Simulation summary

Crystal	Method	Remark	0 K thermochemical threshold energy [eV]
the gas-phase dissociative ionization e⁻ + MoCl4(NH2) → MoCl3(NH2)⁺ + Cl + 2 e⁻	CCSD(T)//ωB97X-D3(BJ)	not checked against measurements; some of this molecule's thresholds have a large triples correction	10.48
gas-phase dissociative electron attachment e⁻ + PH2(SMe) → PH(SMe)⁻ + H	r²SCAN-D4//ωB97X-D3(BJ)	not checked against measurements	1.79
gas-phase DEA channel SnCl3(O2CH) + e⁻ → SnCl3 + O2CH⁻	PBE0-D3(BJ)//ωB97X-D3(BJ)	not checked against measurements	0.04
the gas-phase dissociative ionization e⁻ + ScCl2(NCO) → ScCl2⁺ + NCO + 2 e⁻	r²SCAN-D4//ωB97X-D3(BJ)	not checked against measurements	12.17